Computed values

crystal & space group & case & functional & calculated E$_g$ [eV] \\
\hline
Ir$_3$Zn & I4/mmm & (100)-oriented surface, film 5.7 angstroms in thickness & HSE & 0.0 \\
Co$_3$PtNi$_2$ & I4$_1$/amd & (001)-oriented surface, film 21.0 angstroms in thickness & SOGGA & 0.0 \\